At the PET-OMAD-S (machine-learned potential) level, Mg2La2Sb2N [I4/mmm] shows an arithmetic mean of the Voigt and Reuss shear moduli of 21.05 GPa, a Hill Young's modulus EH of 56.89 GPa, a c11 of 97.16 GPa, a c12 of 67.41 GPa, a c13 of 30.27 GPa and a c33 of 123.3 GPa.

According to PET-OMAD-S (machine-learned potential), ScZrW4 [F-43m] has an arithmetic mean of the Voigt and Reuss shear moduli of 75.02 GPa, a Hill Young's modulus EH of 199.9 GPa, a c11 of 283.5 GPa, a c12 of 156.9 GPa, a c44 of 84.02 GPa and a Voigt-Reuss-Hill Poisson ratio ν_VRH of 0.333.

According to DFT (r2SCAN), Sr2YAlAg2Se6 [Cm] has an arithmetic mean of the Voigt and Reuss shear moduli of 25.58 GPa, a Hill Young's modulus EH of 66.53 GPa, a Voigt-Reuss-Hill Poisson ratio ν_VRH of 0.300, an aggregate compressional wave velocity VP of 4.040 km/s and a transverse sound velocity vt of the polycrystalline aggregate of 2.159 km/s.

At the MACE-MPA-0 (machine-learned potential) level, VTi2SiC4 [P3m1] shows an arithmetic mean of the Voigt and Reuss shear moduli of 58.25 GPa, a Hill Young's modulus EH of 155.1 GPa, a c11 of 250.7 GPa, a c12 of 116.9 GPa, a c13 of 95.21 GPa and a c33 of 260.9 GPa.

According to Stillinger-Weber (force field), CdZn3STe3 [R3m] has an arithmetic mean of the Voigt and Reuss shear moduli of 25.70 GPa, a Hill Young's modulus EH of 67.83 GPa, a c11 of 108.2 GPa, a c12 of 51.72 GPa, a c13 of 39.17 GPa and a c33 of 91.51 GPa.

According to PET-OMat-S (machine-learned potential), Ba2Y2Zn3Ag5 [P1] has an arithmetic mean of the Voigt and Reuss shear moduli of 15.40 GPa, a Hill Young's modulus EH of 41.13 GPa, a largest normal-mode wavenumber at the simulation cell's Brillouin-zone center of 159.8 cm-1, a mixing enthalpy with respect to Immm BaYZn₄ and Immm BaYAg₄ of -10.37 meV per atom, a Voigt-Reuss-Hill Poisson ratio ν_VRH of 0.336 and an aggregate compressional wave velocity VP of 3.105 km/s.

According to PET-OMat-S (machine-learned potential), B2 Lu1 Rh1 Ru2 [Cmmm] has an arithmetic mean of the Voigt and Reuss shear moduli of 107.5 GPa, a Hill Young's modulus EH of 276.7 GPa, a Voigt-Reuss-Hill Poisson ratio ν_VRH of 0.287, an aggregate compressional wave velocity VP of 5.809 km/s, a transverse sound velocity vt of the polycrystalline aggregate of 3.174 km/s and a Debye temperature ΘD from the average sound velocity of 448.0 K.

At the PET-OMat-S+D3(BJ) (machine-learned potential) level, Br3 Cl1 Hg1 K2 [Cm] shows an arithmetic mean of the Voigt and Reuss shear moduli of 7.82 GPa, a Hill Young's modulus EH of 20.57 GPa, a largest normal-mode wavenumber at the simulation cell's Brillouin-zone center of 235.6 cm-1, a Voigt-Reuss-Hill Poisson ratio ν_VRH of 0.315, an aggregate compressional wave velocity VP of 2.670 km/s and a transverse sound velocity vt of the polycrystalline aggregate of 1.389 km/s.

At the DFT-PBEsol level, cubic Sr2Si [Fm-3m] shows an arithmetic mean of the Voigt and Reuss shear moduli of 18.22 GPa, a Hill Young's modulus EH of 45.72 GPa, a c11 of 67.26 GPa, a c12 of 12.95 GPa and a c44 of 13.88 GPa.

At the DFT-PBEsol level, Pb1 Ra1 Se2 [R-3m] shows an arithmetic mean of the Voigt and Reuss shear moduli of 22.16 GPa, a Hill Young's modulus EH of 57.02 GPa, a c11 of 71.31 GPa, a c12 of 23.77 GPa and a c13 of 36.76 GPa.

According to DFT-PBEsol, Al1 As3 In3 Sb1 [Amm2] has an arithmetic mean of the Voigt and Reuss shear moduli of 26.23 GPa, a Hill Young's modulus EH of 67.88 GPa, a Voigt-Reuss-Hill Poisson ratio ν_VRH of 0.294, an estimated Vickers hardness (empirical correlation) of 3.961 GPa, an aggregate compressional wave velocity VP of 4.138 km/s and a transverse sound velocity vt of the polycrystalline aggregate of 2.236 km/s.

According to DFT-PBEsol, Cu2 In2 Se5 Zn1 [Cm] has an arithmetic mean of the Voigt and Reuss shear moduli of 23.57 GPa, a Hill Young's modulus EH of 62.88 GPa, a Voigt-Reuss-Hill Poisson ratio ν_VRH of 0.334, an aggregate compressional wave velocity VP of 4.066 km/s, a transverse sound velocity vt of the polycrystalline aggregate of 2.031 km/s and a Debye temperature ΘD from the average sound velocity of 236.0 K.